First-principles data

ωB97M-V//ωB97X-D3(BJ) gives the process NbO₂Cl(g) + e⁻ → NbO₂(g) + Cl⁺(g) + 2e⁻ (remark: not checked against measurements) a thermodynamic energy threshold E_thr at 0 K of 17.78 eV. ωB97M-V//ωB97X-D3(BJ) gives the gas-phase dissociative ionization e⁻ + BMe2Et → BMe2 + C2H5⁺ + 2 e⁻ (remark: not checked against measurements) a thermodynamic energy threshold E_thr at 0 K of 12.31 eV. PBE0-D3(BJ)//ωB97X-D3(BJ) predicts that the gas-phase dissociative ionization e⁻ + Si(NMe2)(OMe) → Si(NMe2) + OCH3⁺ (rearranged) + 2 e⁻ (remark: not checked against measurements) has a thermodynamic energy threshold E_thr at 0 K of 11.69 eV. r²SCAN-D4//ωB97X-D3(BJ) predicts that the gas-phase dissociative electron attachment e⁻ + IrMeF2 → IrMeF⁻ (rearranged) + F (remark: not checked against measurements; a ground state's spin is unsure) has a thermodynamic energy threshold E_thr at 0 K of 2.49 eV. r²SCAN-D4//ωB97X-D3(BJ) predicts that the gas-phase dissociative electron attachment e⁻ + SiH2I2 → SiHI2⁻ + H (remark: not checked against measurements) has a thermodynamic energy threshold E_thr at 0 K of 0.88 eV. r²SCAN-D4//ωB97X-D3(BJ) predicts that the gas-phase ion-pair formation e⁻ + MoH(CO)2 → Mo(CO)2⁺ + H⁻ + e⁻ (remark: not checked against measurements) has a thermodynamic energy threshold E_thr at 0 K of 9.43 eV. r²SCAN-D4//ωB97X-D3(BJ) predicts that electron ionization of gaseous Hf(GeH₃)Cl₃ with neutral loss of HfCl₃ to leave GeH₃⁺ and 2 free electrons (remark: not checked against measurements) has a thermodynamic energy threshold E_thr at 0 K of 10.70 eV. r²SCAN-D4//ωB97X-D3(BJ) predicts that the gas-phase dissociative ionization e⁻ + ZnEt(nBu) → Zn(nBu)⁺ + C2H5 + 2 e⁻ (remark: not checked against measurements) has a thermodynamic energy threshold E_thr at 0 K of 9.41 eV. r²SCAN-D4//ωB97X-D3(BJ) gives dissociative electron capture by Co(CO)(NO)(PF₃) in the gas phase giving Co(CO)(NO) + PF₃⁻ (remark: not checked against measurements) a thermodynamic energy threshold E_thr at 0 K of 1.83 eV. r²SCAN-D4//ωB97X-D3(BJ) predicts that dissociative electron attachment to gas-phase C₂H₄ yielding CH₂⁻ + CH₂ (parent molecule: ethylene) (remark: not checked against measurements) has a thermodynamic energy threshold E_thr at 0 K of 6.36 eV. ωB97M-V//ωB97X-D3(BJ) predicts that the gas-phase dissociative ionization e⁻ + TiCl3(OCH2CF3) → TiCl2(OCH2CF3) + Cl⁺ + 2 e⁻ (remark: not checked against measurements) has a thermodynamic energy threshold E_thr at 0 K of 16.72 eV. CCSD(T)//ωB97X-D3(BJ) predicts that the gas-phase dissociative ionization e⁻ + GaH3(OH2) → GaH2(OH2) + H⁺ + 2 e⁻ (remark: not checked against measurements) has a thermodynamic energy threshold E_thr at 0 K of 17.13 eV.